Crystal; Symmetry; Theory; Calculated least direct gap [eV]
trigonal CdSb₂Br₂; P-3m1, no. 164; HSE06; 1.31